Simulation summary

Compound	Symmetry	Case	Theory	Remark	D(E) averaged from about 0.4 eV below to about 0.4 eV above E_F [states/eV per atom]
YPt2Si2	P4/nmm	neutral Pt-on-Si antisite (5-fold site), 30-atom cell	DFT-PBEsol	doubtful: the average over energy may be far from the value at the Fermi level itself, and can even change the other way	0.440